Calculated properties

Within r2SCAN meta-GGA, Ca6GaAu7 (space group R3) (dopants close together) is found to have a shortest distance between the two Ga atoms of 2.555 Å. Sn6GaGe8C3 (space group P1) (far pair) was studied in r2SCAN meta-GGA, where its shortest distance between the two Ga atoms equals 4.558 Å.